Simulation summary

Ti3Cu3SiGe2 (space group P-62m), on the lattice of Sc3Cu3SiGe2 by HSE06 -> density of states within about 0.2 eV of the Fermi energy 0.683 states/eV per atom
NiCoSe₂ (space group R3̄m, #166) by MS-PBEl -> density of states within about 0.2 eV of the Fermi energy 0.627 states/eV per atom, mean carrier speed at the Fermi energy 2.209 10⁵ m/s, spin polarization P close to the Fermi level -68.79 %, largest local spin magnetic moment μ_spin 0.822 Bohr magnetons
Sn₇C (space group Cm, #8) by HSE06 -> density of states within about 0.2 eV of the Fermi energy 0.204 states/eV per atom
CdVPd₂ (space group P4/mmm, #123), at the lattice parameters of MgVPd₂ by HSE06 -> density of states within about 0.2 eV of the Fermi energy 0.513 states/eV per atom, mean carrier speed at the Fermi energy 5.228 10⁵ m/s
AgCuO2 (space group Pmmm) by LDA -> density of states within about 0.2 eV of the Fermi energy 0.496 states/eV per atom, mean carrier speed at the Fermi energy 3.339 10⁵ m/s
Ti₂PtCuAl₄ (space group Amm2, #38) by r2SCAN -> density of states within about 0.2 eV of the Fermi energy 0.677 states/eV per atom
Ag₃AsSe₄ (space group P4̄3m, #215), (111) biaxial strain, ε = -1.6% by BLYP -> density of states within about 0.2 eV of the Fermi energy 0.716 states/eV per atom, total energy per atom referenced to zero strain 2.102 meV/atom, ⟨σ_∥⟩ (tension positive) -0.764 GPa
Ge3Sn6C (space group R3m), at 3 GPa by PBEsol -> density of states within about 0.2 eV of the Fermi energy 0.152 states/eV per atom
MgYSn₂ (space group P4/mmm, #123) by HSE06 -> density of states within about 0.2 eV of the Fermi energy 0.459 states/eV per atom, mean carrier speed at the Fermi energy 6.906 10⁵ m/s, Voigt–Reuss–Hill shear modulus 23.38 GPa, Hill-averaged Young's modulus 62.03 GPa, C11 75.31 GPa, C12 52.39 GPa
ZnGa₃Ge₄ (space group Imm2, #44) by LDA -> density of states within about 0.2 eV of the Fermi energy 0.383 states/eV per atom
BaVN₃ (space group Cmcm, #63), external pressure of 8 GPa by r2SCAN -> density of states within about 0.2 eV of the Fermi energy 0.152 states/eV per atom
GaWCN (space group P3m1, #156), at the lattice parameters of AlWCN by HSE06 -> density of states within about 0.2 eV of the Fermi energy 0.189 states/eV per atom, mean carrier speed at the Fermi energy 5.749 10⁵ m/s